compound	space group	measured	method	result
sphalerite zinc telluride	-	a = 6.09 Å (zincblende, 300 K), density 5.72 g/cm³ (zincblende, 300 K)	DFT (PBE)	lattice constant a 6.183 Å; density 5.423 g/cm³; mean distance to the nearest neighbour 2.677 Å
cubic palladium (Pd)	Fm-3m, #225	C44 71.7 GPa (single crystal, 300 K, adiabatic), Poisson's ratio 0.39 (fcc), longitudinal speed of sound 4540 m/s (fcc, 293 K), transverse speed of sound 1900 m/s (fcc), Debye temperature 283 K (calorimetric, low-temperature specific heat)	DFT (PBE)	elastic constant C44 73.41 GPa; Poisson's ratio (Hill average) 0.366; longitudinal speed of sound in a polycrystal 4.498 km/s; transverse speed of sound in a polycrystal 2.067 km/s; elastic Debye temperature 278.1 K